First-principles data

DFT (PBEsol) predicts that Al2B2N3Sb in Amm2 (at 8 GPa) has a volume of 12.9 Å³ per atom.
r²SCAN+D3(BJ) predicts that AlBN2 in Pmm2 (at 1.5 GPa) has a theoretical band gap of 2.98 eV.
DFT (r2SCAN) predicts that Na2CO3 in C2/m (remark: doubtful) has a hole mass (harmonic mean over directions) of 3.040 m_e.
SCAN predicts that In3AlGa2Sb6 in P31m has a volume of 31.8 Å³ per atom.
DFT (PBEsol) gives Cs3CdCl5 in I4/mcm (remark: doubtful) a hole mass (harmonic mean over directions) of 2.381 m_e.
DFT-LDA predicts that HfTi3Si8 in C222 (-1% biaxial strain in the (001) plane) has a longest distance from Si to its first shell of neighbours of 3.228 Å and a strain normal to the (001) plane of 0.438 %.
SCAN gives 3C-SiC in F-43m (remark: doubtful: it includes the strain energy of another functional's geometry) an energy relative to the P3m1 structure of -0.53 meV/atom.
DFT (PBE) predicts that TaVO4 in Cmmm (+0.8% biaxial strain in the (001) plane) has a volume of 11.4 Å³ per atom.